When Co3Fe2Si [P-3m1, trigonal] is calculated with DFT-r2SCAN, the rms Fermi velocity is 7.64 10⁵ m/s, the plasma frequency along the a axis is 5.84 eV, the b-axis plasma frequency is 5.84 eV and the plasma frequency for light polarized along c is 4.93 eV. When AlNiZr [P-62m, hexagonal] is calculated with DFT-r2SCAN, the rms Fermi velocity is 3.92 10⁵ m/s, the plasma frequency along the a axis is 1.13 eV, the b-axis plasma frequency is 1.13 eV and the plasma frequency for light polarized along c is 4.66 eV. When Cu5Ca [P6/mmm, hexagonal] is calculated with DFT-r2SCAN, the rms Fermi velocity is 8.04 10⁵ m/s, the plasma frequency along the a axis is 5.60 eV, the b-axis plasma frequency is 5.60 eV and the plasma frequency for light polarized along c is 7.98 eV. We ran DFT-r2SCAN on LaCuAl3 [I4mm] and found that its rms Fermi velocity is 7.02 10⁵ m/s, its plasma frequency along the a axis is 4.56 eV, its b-axis plasma frequency is 4.56 eV and its plasma frequency for light polarized along c is 3.77 eV.